C12H19BiCl2N2 (#2) by r2SCAN+rVV10 → conduction-band density-of-states effective mass 4.8 mₑ, N_c at 300 K 2.6e+20 cm⁻³, ΔE to next CB 0.07 eV, hole effective mass 7.6 mₑ, hole DOS effective mass 6.3 mₑ, N_v at 300 K 4e+20 cm⁻³
Sm2USe5 (#62) by r2SCAN+rVV10 → conduction-band density-of-states effective mass 1.3 mₑ, N_c at 300 K 3.5e+19 cm⁻³, energy separation to the next conduction band of the same spin 0.29 eV, hole effective mass 1.8 mₑ, hole DOS effective mass 2.8 mₑ, N_v at 300 K 1.2e+20 cm⁻³
Na6FeF8 (#71) by r2SCAN+U → conduction-band density-of-states effective mass 0.36 mₑ, N_c at 300 K 5.5e+18 cm⁻³, energy separation to the next conduction band of the same spin 4.34 eV, energy of the opposite-spin conduction band minimum above the CBM 0.15 eV, hole DOS effective mass 21 mₑ, N_v at 300 K 2.4e+21 cm⁻³
Cs4AcO4 (#12) by r2SCAN+rVV10 → conduction-band density-of-states effective mass 6.2 mₑ, N_c at 300 K 3.9e+20 cm⁻³, energy separation to the next conduction band of the same spin 1.99 eV, hole effective mass 4.8 mₑ, hole DOS effective mass 6.0 mₑ, N_v at 300 K 3.7e+20 cm⁻³
KLaSiSe4 (P21) by r2SCAN+rVV10 → conduction-band density-of-states effective mass 2.2 mₑ, N_c at 300 K 8.3e+19 cm⁻³, ΔE to next CB 0.30 eV, hole effective mass 0.70 mₑ, hole DOS effective mass 2.0 mₑ, N_v at 300 K 7e+19 cm⁻³
GdPS4 (#142) by r²SCAN → conduction-band density-of-states effective mass 30 mₑ, N_c at 300 K 4e+21 cm⁻³, energy separation to the next conduction band of the same spin 0.00 eV, hole effective mass 2.1 mₑ, hole DOS effective mass 3.1 mₑ, N_v at 300 K 1.4e+20 cm⁻³
Ag5Br2F5 (#2) by r²SCAN → conduction-band density-of-states effective mass 5.6 mₑ, N_c at 300 K 3.4e+20 cm⁻³, energy separation to the next conduction band of the same spin 0.07 eV, hole effective mass 3.4 mₑ, hole DOS effective mass 8.0 mₑ, N_v at 300 K 5.7e+20 cm⁻³
K2NdAcTe4 (P2/m) by r2SCAN+rVV10 → conduction-band density-of-states effective mass 0.82 mₑ, N_c at 300 K 1.9e+19 cm⁻³, ΔE to next CB 0.05 eV, hole effective mass 0.71 mₑ, hole DOS effective mass 1.1 mₑ, N_v at 300 K 3e+19 cm⁻³